PBEsol+DMFT run on CaRhCl₆ in R-3, rhombohedral finished: largest lasting moment of a d shell in the paramagnet = 0.525 μB, largest instantaneous moment of a d shell = 1.369 μB, mass enhancement of the quasiparticles = 1.544
DFT (r2SCAN) run on RaPdCl6 in R-3m finished: bulk modulus = 26 GPa